Zr3TiN2 (Amm2, orthorhombic), (010) surface plane, 3.8 Å slab | r²SCAN | density of states within about 0.2 eV of the Fermi level: 0.860 states/eV per atom
SiGe (P3m1, trigonal) | GGA-PBE | theoretical widest gap near the Fermi level: 0.444 eV | theoretical gap between filled and empty levels: 0.444 eV [observed: Si0.5Ge0.5 (alloy, amorphous): optical gap = 1.45 eV (film, hydrogenated a-Si,Ge:H, about 50 at.% Ge, glow discharge, Tauc plot)]
ZnHgSSe (R3m, rhombohedral), Ag_{Zn} center, x_Ag = 25% | RPBE | theoretical gap between filled and empty levels: 0.000 eV
Bi7Si (Pm-3m, cubic) | GGA-PBEsol (remark: doubtful: the cell and its end members may not have kept one structure) | energy of mixing from Si and Bi in the Pm-3m structure: 132.7 meV/atom